clean Pt(111), ordered monolayer of the phosphonic acid C18H39O3P (R-PO(OH)2 → RPO3* + H2, R = octadecyl), 4.28 molecules per nm², 2 per cell by BEEF-vdW on rev-vdW-DF2 geometries (remark: not checked against measurements) → average reaction energy per adsorbate (uncoated surface and gas as reference, negative = favourable) -0.44 eV, work function of the bare surface 5.92 eV